DFT results

Compound & Case & Theory & Remark & Result \\
\hline
amorphous InGaZnO4 with a surface OH density of 6.9 nm⁻² & surface Zn atom (bonded to 4 O; 1.5 Å below the adsorbate-free surface's top heavy atom) beside the adsorbed product of the step O-H* + O-Mg(C5H5)* → (O)2Mg* + CpH (earlier: MgCp2 binds at O-H and loses Cp as CpH), 0.86 nm⁻² coverage & r²SCAN+rVV10 & one small patch, and a learned potential made the glass; the surface is metastable, as it has a lower form; the product may have lower forms & shortest bond length Zn-O 1.87 Å; longest bond length Zn-O 2.07 Å \\
bare wurtzite ZnO(10-10) & surface Zn atom (bonded to 3 O, and to O of the adsorbate; 0.1 Å above the adsorbate-free surface's top heavy atom; one of 2 alike) beside the adsorbed product of the step MoO2Cl* → MoO2* + Cl* (earlier: MoO2Cl2 dissociates at its bond to Cl), coverage 0.75 per nm² & r²SCAN+rVV10 & the product may have lower forms & shortest bond length Zn-O 1.87 Å; longest bond length Zn-O 2.06 Å; bond length Zn-O (to the adsorbate) 1.95 Å \\